Computed values

Formula	Space group	Case	expt.	Functional	Remark	Result
vacancy-ordered double perovskite Rb2TiCl6	-	Ga atom occupying a Ti lattice site, 1 out of 4	-	DFT (PBE)	-	cell parameter a 10.21 angstrom; mean dopant–neighbour distance over the 6 closest atoms 2.390 angstrom; ΔV_atom/V_atom -0.539 %
Sb8SeSTe10	No. 2	-	-	PBE+D3(BJ)	-	mixing enthalpy with respect to C2/m Sb4SeTe5 and C2/m Sb4STe5 0.623 meV/atom
A-type Sc2O3(0001) slab	-	11.1 Å thick film	-	HSE06 hybrid DFT	-	electron affinity (EA) 2.31 eV
chalcopyrite ZnSiP2(110) slab	-	13.4 Å thick film	bulk ZnSiP2 (I-42d): smallest direct gap 3.03 eV (80 K, thermoreflection)	HSE06@PBE	-	calculated smallest valence-to-conduction band gap at the same k-point 1.746 eV
ZnTiO2Cl2	-	S substituting for Cl (next to 2 Ti) in a sheet, 1 in 8	-	HSE03	doubtful	electron affinity (EA) 6.33 eV
FeB-type HfSi(100) slab	No. 62	13.6 Å thick film	-	DFT (PBE)	doubtful: the k-mesh, or the interpolation on it, may be too coarse	density of states within about 0.2 eV of the Fermi energy 0.475 states/eV per atom
Sn2SiGeO8	No. 71	-	-	DFT (PBE)	-	E_f -1.63 eV per atom
AgCuF4	No. 14	2D slab, 2L	-	PBE+D2	-	ionisation energy 6.91 eV
RbGdSe2(11-20) slab	No. 166	8.4 Å thick film	-	DFT (PBEsol)	-	max. atomic spin moment ms 6.791 Bohr magnetons
CoNiAsP	No. 25	-	-	DFT-LDA	-	E_f -0.40 eV per atom
LaScO3	No. 12	-	-	r2SCAN meta-GGA	doubtful	hole effective mass (harmonic mean over directions) 2.727 m₀
Ta5NbCN2	No. 1	-	-	DFT (PBE)	-	E_f -0.84 eV per atom
K	-	(0001)-cut slab, ca. 8 Å thick, outermost potassium exchanged for sodium	-	r2SCAN+D3(BJ)	-	density of states within about 0.2 eV of the Fermi energy 0.751 states/eV per atom
PbSO3	-	2D slab	-	DFT (PBEsol)	doubtful	CBM effective mass 1.15 m₀
WSe2	-	2D slab	-	HSE06@PBE	-	ionisation energy 5.17 eV
Nb4WCN4	No. 156	neutral N vacancy (site 3 of 4), 40-site supercell	-	DFT (PBEsol)	-	density of states within about 0.4 eV of the Fermi energy 0.328 states/eV per atom
NiZnAl4	No. 97	-	-	r2SCAN meta-GGA	-	E_f -0.21 eV per atom
InGaAs2(100) slab	No. 31	6.2 Å thick film	-	LAK	doubtful: it includes the strain energy of another functional's geometry	γ_surf 0.64 J m⁻²
Li2AuAlAs2(11-20) slab	No. 160	6.4 Å thick film	-	DFT (PBEsol)	-	ionisation energy 4.25 eV
InMnO3	No. 194	neutral O vacancy (4-fold site), 30-site supercell	-	DFT (PBEsol)	not the ground state	density of states within about 0.4 eV of the Fermi energy 0.187 states/eV per atom; spin polarization ratio near the Fermi energy 14.44 %; total spin magnetic moment of the cell 22.98 Bohr magnetons; max. atomic spin moment ms 3.268 Bohr magnetons
SnGe3	Fmm2	As substituting for Sn, 1 in 8	-	revPBE	doubtful	density of states within about 0.4 eV of the Fermi energy 0.149 states/eV per atom
NaCuAs	P63/mmc	neutral As vacancy, 24-atom cell, from the pure elements	-	DFT (PBE)	-	formation enthalpy 1.53 eV
Li4AgCl5	No. 139	Se atom occupying a Cl lattice site (next to 1 Ag and 5 Li), 20% Se doping	-	revPBE	doubtful	total spin magnetic moment of the cell 0.003 Bohr magnetons; max. atomic spin moment ms 0.001 Bohr magnetons
ZnGePAs	R3m	(11-20) surface, 5.9 Å film	-	PET-OMAD-S (machine-learned potential)	-	γ_surf 0.73 J m⁻²
CuZnS2(010) slab	No. 26	6.5 Å thick film	-	DFT (PBE)	-	γ_surf 0.41 J m⁻²
HfNbC2	Pmmn	-	-	SevenNet-l3i5 (machine-learned potential)	-	Voigt–Reuss–Hill shear modulus 166.6 GPa; Young's modulus (Voigt–Reuss–Hill average) 413.1 GPa
3C-GeC	-	P atom occupying a C lattice site, 6.25% P doping	-	r2SCAN meta-GGA	-	cell parameter a 4.624 angstrom; mean dopant–neighbour distance over the 4 closest atoms 2.267 angstrom; ΔV_atom/V_atom 3.535 %
IrPdSi2	Pmn21	(010) surface, 10.8 Å film	-	DFT (PBE)	-	WF 4.92 eV
dhcp Pd(0001) slab	No. 194	11.3 Å thick film	-	LDA+SOC	-	density of states within about 0.2 eV of the Fermi energy 2.147 states/eV per atom
GeSb2Te4	R3m	-	-	rVV10	-	average volume per atom 32.8 A^3/atom
In3AsSb2(100) slab	No. 119	9.0 Å thick film	-	r2SCAN meta-GGA	-	ionisation energy 4.81 eV
PdTa2S5Se	No. 8	2D slab, 1-layer-thick film	-	PBE+D3(BJ)	-	⟨dNN⟩ 2.421 angstrom; distance between the outermost atomic planes 3.633 angstrom; cell parameter a 3.259 angstrom; unit-cell parameter b 18.25 angstrom